First-principles data

Calculations on a native N interstitial (Nᵢ) in c-BN (charge +1, spin 1, about D2d symmetry, nucleus: B with 4 N at 1.49 to 1.57 Å, 1.49 Å from the atom with the most spin, mean of 4 alike) with HSE yield a boron-11 quadrupole coupling constant (QCC) of 1.13 MHz, an electric field gradient asymmetry parameter of 0.57, a spin-up minus spin-down electron count in the atom's Voronoi cell of 0.031 electrons, a net s-electron spin within the atom's projector augmented-wave sphere of 0.004 electrons and a spin-up minus spin-down p occupation in the atom's PAW sphere of 0.020 electrons.